Computed values

| Crystal | Symmetry | Method | Average distance from Ir to its 6 nearest neighbors [angstrom] |
|---|---|---|---|
| Ir₃RuO₈ (iridium ruthenium oxide) | Immm, orthorhombic | r²SCAN | 1.980 |
| Sr₄IrRuO₈ (strontium iridium ruthenium oxide) | Cmmm, orthorhombic | r²SCAN | 2.005 |